Simulation summary

Task: estimate the diffusion Monte Carlo on cohesion (with LDA's fixed nodes, against r²SCAN) result for MgBe2H6 (C2/c).
Answer: ΔE_coh (DMC − DFT) -0.08 eV atom⁻¹

Task: estimate the diffusion Monte Carlo on cohesion (with LDA's fixed nodes, against r²SCAN) result for MgB₂C₂ (No. 58).
Answer: ΔE_coh (DMC − DFT) -0.15 eV atom⁻¹

Q: What does diffusion Monte Carlo on cohesion (with LDA's fixed nodes, against r²SCAN) give for Cd₂SrTe₂O₇ (No. 5)?
A: The ΔE_coh (DMC − DFT) is -0.16 eV atom⁻¹.

Task: estimate the diffusion Monte Carlo on cohesion (with LDA's fixed nodes, against r²SCAN+rVV10) result for Al₄P₆S₁₈ (No. 5).
Answer: ΔE_coh (DMC − DFT) -0.17 eV atom⁻¹